Simulation summary

| crystal | symmetry | method | result |
|---|---|---|---|
| B1 Ru1 Ta1 | #55 | r2SCAN | mean Bader charge (Ta) 1.49 e; mean Bader charge (Ru) -0.65 e; mean Bader charge (B) -0.85 e |
| Mg5 Zr3 | #65 | r2SCAN | mean Bader charge (Mg) 1.04 e; mean Bader charge (Zr) -1.73 e |
| MnZrF6 | R-3 | r2SCAN+U | mean Bader charge (Mn) 1.70 e; mean Bader charge (Zr) 2.90 e; mean Bader charge (F) -0.77 e |
| thiospinel CuV2S4 | - | r2SCAN | mean Bader charge (Cu) 0.62 e; mean Bader charge (V) 1.58 e; mean Bader charge (S) -0.94 e |
| Ag1 Cu2 P1 S4 | #31 | r2SCAN | mean Bader charge (Ag) 0.46 e; mean Bader charge (Cu) 0.56 e; mean Bader charge (P) 1.31 e; mean Bader charge (S) -0.72 e |
| C17H10ClF4N3 | P-1 | r2SCAN+rVV10 | mean Bader charge (C) 0.37 e; mean Bader charge (H) 0.06 e; mean Bader charge (N) -1.29 e; mean Bader charge (Cl) -0.23 e; mean Bader charge (F) -0.68 e |
| Ce1 Cs1 Cu1 S3 | #63 | r2SCAN+rVV10 | mean Bader charge (Cs) 0.82 e; mean Bader charge (Ce) 1.92 e; mean Bader charge (Cu) 0.48 e; mean Bader charge (S) -1.07 e |
| ordered Hf0.5Ti0.5Zn | #225 | r2SCAN | mean Bader charge (Hf) 1.10 e; mean Bader charge (Ti) 1.07 e; mean Bader charge (Zn) -1.08 e |
| Ba4 In1 Zn3 | #25 | r2SCAN | mean Bader charge (Ba) 1.02 e; mean Bader charge (Zn) -0.97 e; mean Bader charge (In) -1.18 e |
| Co2 O9 Ru1 Sr3 | #1 | r2SCAN+U | mean Bader charge (Sr) 1.64 e; mean Bader charge (Co) 1.73 e; mean Bader charge (Ru) 2.21 e; mean Bader charge (O) -1.18 e |
| Se2 Si1 | #14 | r2SCAN+rVV10 | mean Bader charge (Si) 2.22 e; mean Bader charge (Se) -1.11 e |
| Ir1 Pt1 Zr2 | #26 | r2SCAN | mean Bader charge (Zr) 1.74 e; mean Bader charge (Ir) -1.79 e; mean Bader charge (Pt) -1.70 e |